First-principles data

We ran r2SCAN+rVV10 on RhTaTe₄ in Pmn2₁ and found that its states at the Fermi level per eV per atom of its element (Rh 4d) is 0.031, its states at the Fermi level per eV per atom of its element (Ta 5d) is 0.35, its states at the Fermi level per eV per atom of its element (Te 5s) is 0.003 and its states at the Fermi level per eV per atom of its element (Te 5p) is 0.091.

When Y2PdSn3 in Cm is calculated with DFT-r2SCAN, the states at the Fermi level per eV per atom of its element (Y 4d) is 0.92, the states at the Fermi level per eV per atom of its element (Pd 4d) is 0.23, the states at the Fermi level per eV per atom of its element (Sn 5s) is 0.052 and the states at the Fermi level per eV per atom of its element (Sn 5p) is 0.36.

We ran DFT-r2SCAN on AgAl₃Au₂CaY₂ in Amm2 and found that its states at the Fermi level per eV per atom of its element (Ca 3d) is 0.42, its states at the Fermi level per eV per atom of its element (Y 4d) is 0.86, its states at the Fermi level per eV per atom of its element (Ag 4d) is 0.055, its states at the Fermi level per eV per atom of its element (Au 5d) is 0.084 and its states at the Fermi level per eV per atom of its element (Al 3p) is 0.47.

When V10Ge7 in P-31m is calculated with DFT-r2SCAN, the states at the Fermi level per eV per atom of its element (V 3d) is 0.93, the states at the Fermi level per eV per atom of its element (Ge 4s) is 0.008 and the states at the Fermi level per eV per atom of its element (Ge 4p) is 0.066.

When Al₂GaMgPd₄ in R-3m is calculated with DFT-r2SCAN, the states at the Fermi level per eV per atom of its element (Pd 4d) is 0.20, the states at the Fermi level per eV per atom of its element (Ga 4s) is 0.072, the states at the Fermi level per eV per atom of its element (Ga 4p) is 0.26 and the states at the Fermi level per eV per atom of its element (Al 3p) is 0.36.

When Cl₃F₄Fe in P-1 is calculated with r2SCAN+U+rVV10, the states at the Fermi level per eV per atom of its element (Fe 3d) is 0.070, the states at the Fermi level per eV per atom of its element (Cl 3p) is 0.55 and the states at the Fermi level per eV per atom of its element (F 2p) is 0.096.

We ran DFT-r2SCAN on Ga₇Zr₃ in C2/m and found that its states at the Fermi level per eV per atom of its element (Zr 4d) is 0.72, its states at the Fermi level per eV per atom of its element (Ga 4s) is 0.053 and its states at the Fermi level per eV per atom of its element (Ga 4p) is 0.17.

When Ba₂Mg₃Zn₄ in Cmce is calculated with DFT-r2SCAN, the states at the Fermi level per eV per atom of its element (Ba 5d) is 1.04 and the states at the Fermi level per eV per atom of its element (Zn 3d) is 0.006.

When RuTa₃ in Cmcm is calculated with DFT-r2SCAN, the states at the Fermi level per eV per atom of its element (Ta 5d) is 0.41 and the states at the Fermi level per eV per atom of its element (Ru 4d) is 0.27.

We ran r2SCAN+rVV10 on Ba2Sn2Sb2As in C2/m and found that its states at the Fermi level per eV per atom of its element (Ba 5d) is 0.12, its states at the Fermi level per eV per atom of its element (Sn 5s) is 0.078, its states at the Fermi level per eV per atom of its element (Sn 5p) is 0.14, its states at the Fermi level per eV per atom of its element (Sb 5s) is 0.008, its states at the Fermi level per eV per atom of its element (Sb 5p) is 0.43 and its states at the Fermi level per eV per atom of its element (As 4s) is 0.011.

We ran DFT-r2SCAN on MoNb₄Ta₂ in P-1 and found that its states at the Fermi level per eV per atom of its element (Ta 5d) is 1.09, its states at the Fermi level per eV per atom of its element (Nb 4d) is 1.02 and its states at the Fermi level per eV per atom of its element (Mo 4d) is 0.67.

We ran DFT-r2SCAN on Ce2InGe2 in P4/mbm and found that its states at the Fermi level per eV per atom of its element (Ce 5d) is 0.47, its states at the Fermi level per eV per atom of its element (Ce 4f) is 0.55, its states at the Fermi level per eV per atom of its element (In 5s) is 0.16, its states at the Fermi level per eV per atom of its element (In 5p) is 0.15, its states at the Fermi level per eV per atom of its element (Ge 4s) is 0.039 and its states at the Fermi level per eV per atom of its element (Ge 4p) is 0.15.

We ran DFT-r2SCAN on Hf8Fe2Pt in C2/m and found that its states at the Fermi level per eV per atom of its element (Hf 5d) is 0.68, its states at the Fermi level per eV per atom of its element (Fe 3d) is 0.57 and its states at the Fermi level per eV per atom of its element (Pt 5d) is 0.22.

When Ta₁₂W in R-3m is calculated with DFT-r2SCAN, the states at the Fermi level per eV per atom of its element (Ta 5d) is 0.49 and the states at the Fermi level per eV per atom of its element (W 5d) is 0.33.

We ran r2SCAN+rVV10 on AsS₄Sr₆ in Cmcm and found that its states at the Fermi level per eV per atom of its element (Sr 4d) is 0.035, its states at the Fermi level per eV per atom of its element (As 4s) is 0.001, its states at the Fermi level per eV per atom of its element (As 4p) is 0.017 and its states at the Fermi level per eV per atom of its element (S 3p) is 0.002.

We ran DFT-r2SCAN on AlMnPd₂ in P4/mmm and found that its states at the Fermi level per eV per atom of its element (Pd 4d) is 0.24, its states at the Fermi level per eV per atom of its element (Mn 3d) is 0.27 and its states at the Fermi level per eV per atom of its element (Al 3p) is 0.44.